Computed values

crystal; space group; case; method; a-axis length [Å]; ⟨dNN⟩ at the dopant site [Å]; atomic volume change ΔΩ/Ω0 [%]
K4SnTe4; P-43m; As substituting for Te, 12.5% As; PBEsol; 7.104; 2.571; -1.439